Calculated properties

Formula & Symmetry & Case & Functional & Remark & Result \\
\hline
SrY2Ag2Al7 & C2/m & - & HSE & - & near-Fermi-level density of states (DOS, window half-width ≈ 0.4 eV) 0.333 states/eV per atom \\
TiMn2S6 & C2/m & sheet, 2 layers & r2SCAN+rVV10 & - & magnetic moment 0.67 μ_B/atom \\
ThFeH6 & R-3m & Y substituting for Th, 1 in 4 & RS-DDH & - & calculated largest spacing between adjacent energy levels near the Fermi level 1.158 eV; calculated highest occupied to lowest unoccupied eigenvalue gap 0.000 eV; total spin moment per cell 1 μ_B; maximum local spin moment 0.458 μ_B \\
PtCu6 & R-3 & (10-11)-oriented surface, 12.9 Å film & r2SCAN+SOC & - & work function Φ 4.43 eV \\
MgCd6Se6Te & R3m & neutral V_Cd (site 6 of 6), 42-atom cell & HSE & doubtful: the run may have ended in a false, metastable or unconverged electronic or spin state & calculated largest spacing between adjacent energy levels near the Fermi level 1.220 eV; calculated highest occupied to lowest unoccupied eigenvalue gap 0.000 eV \\
ZrPtSe2Te2 & P3m1 & I_Se (next to 3 Zr), 1 in 8 & r2SCAN+rVV10 & doubtful: it includes the strain energy of another functional's geometry & substitution energy 0.44 eV \\
PuSe & Pm-3m & neutral V_Se, 32-atom cell & HSE & - & total spin moment per cell 97.75 μ_B; maximum local spin moment 5.397 μ_B \\
Sc5Pt4Sn & P4/mmm & Zr_Sc (site 3 of 3), 1 in 20 & OFR2 & - & near-Fermi-level density of states (DOS, window half-width ≈ 0.4 eV) 0.664 states/eV per atom \\
Ca5Se4Te & I4/m & (001) surface, 6.0 Å film & r²SCAN & - & CBM depth below vacuum 2.35 eV \\
Mg2CdSe2Te & Cmc2_1 & - & HSE & - & cell volume per atom 29.2 Å³ per atom \\
AgZnGa & P3m1 & (11-20) surface, 5.8 Å film & PET-OMat-S (machine-learned potential) & - & surface energy per unit area 0.62 J m-2 \\
HfCrSi & Pnma & (010)-oriented surface, 3.4 Å film & r2SCAN+rVV10 & - & calculated band gap 0.00 eV \\
Ta2NbVO10 & P-4m2 & - & TM & doubtful: the cells may differ in a second way, such as a distortion that only some of them made, so their differences needn't come from the stated change & mixing energy relative to TaVO5 and TaNbO5 in the P4/n structure 13.57 meV per atom \\
S & C222_1 & - & rev-vdW-DF2 & - & electron effective mass 0.66 m_0 \\
K3TaSe2Po2 & Fmm2 & I_Po, 1 in 8 & HSE & - & unit-cell parameter a 11.23 Å; cell parameter along the b axis 12.55 Å; c 8.767 Å; average nearest-neighbor distance at the doped site 2.791 Å; relative change in volume per atom -0.070 % \\
BaMg2Au & R3m & Pd_Au, 1 in 8 & r²SCAN & - & unit-cell parameter a 4.809 Å; c 18.12 Å; mean dopant-site bond length (CN = 7) 2.866 Å; relative change in volume per atom -0.491 % \\